Simulation summary

* ordered WSe0.5Te1.5 (space group Pmc21): rVV10 (remark: doubtful) me* 0.51 m0
* MoCo2Pt (space group I-4m2), (100) surface, 3.7 Å film: DFT (r2SCAN) (remark: doubtful: the run may have ended in a false, metastable or unconverged electronic or spin state) electron work function 4.86 eV
* CuCdAlTe3(010) slab (space group Cm), 6.5 Å thick layer: SOGGA VBM depth below vacuum 4.89 eV
* RhPt4Pd7 (space group P-3m1), Zn_{Pd} (site 4 of 4), doped with 14.3% zinc: mBEEF D(E) averaged from about 0.4 eV below to about 0.4 eV above EF 1.307 states/eV per atom
* Mg2RuH6 (space group Fm-3m), Va_{Ru}[0], supercell size: 72 atoms: DFT-PBEsol mean radial shift ⟨Δr⟩ of the defect's first neighbours (negative if inward) -0.264 Å, largest displacement of a host atom 0.329 Å
* CaMg4Rh (space group Pmma), Cd_{Mg} (6-fold site), 1 of 16 replaced: rVV10 D(E) averaged from about 0.4 eV below to about 0.4 eV above EF 0.533 states/eV per atom
* Ca2SnO4 (dicalcium stannate) (space group Pbam): r²SCANh calculated largest Eg near the Fermi energy 4.401 eV, calculated HOMO-LUMO energy gap ΔEHL 4.401 eV; vs observed: band gap 5.05 eV
* RhSn2 (space group I4/mcm), In_{Sn}, 1 of 16 replaced: DFT-PBEsol D(E) averaged from about 0.4 eV below to about 0.4 eV above EF 0.394 states/eV per atom
* Cd4SSe2Te (space group Pma2), Te_{Se}[0] (site 1 of 2), supercell size: 32 atoms: hybrid DFT (HSE06) mean radial shift ⟨Δr⟩ of the defect's first neighbours (negative if inward) 0.131 Å, largest displacement of a host atom 0.131 Å
* Cs3GeF7 (space group P4/mbm), Va_{Cs}[0] (10-fold site), 44-atom supercell, referenced to the pure elements: DFT-PBEsol E_f 5.73 eV
* CsKRb2Ca4As4 (space group I4mm): DFT (r2SCAN) strong-absorption onset (α = 10 μm⁻¹) 2.568 eV, 589 nm reflectivity 24.21 %, index of refraction n for 589 nm light 2.937, optical extinction coefficient at a wavelength of 589 nm 0.039, index of refraction n for 193 nm light 0.952, optical extinction coefficient at a wavelength of 193 nm 1.078
* RhNi2Zn3 (space group P4/mmm), Au_{Ni}, 1 of 8 replaced: AM05 D(E) averaged from about 0.4 eV below to about 0.4 eV above EF 0.398 states/eV per atom
* CaRuPb2O6 (space group P21/c): DFT (r2SCAN) D(E) averaged from about 0.4 eV below to about 0.4 eV above EF 0.216 states/eV per atom, spin polarization P close to the Fermi level 69.69 %, maximum local spin moment 1.585 Bohr magnetons
* Cu2HgGeS3Se (space group Cm), Ga_{Hg}, 1 of 4 replaced: DFT (r2SCAN) calculated HOMO-LUMO energy gap ΔEHL 0.000 eV
* RbLiSiF6 (space group P312), neutral F vacancy, 27-atom cell: r²SCAN+D4 total spin magnetic moment of the cell 1 Bohr magnetons, maximum local spin moment 0.130 Bohr magnetons
* ordered NiSe0.5S1.5, sheet: DFT-PBEsol VBM depth below vacuum 5.46 eV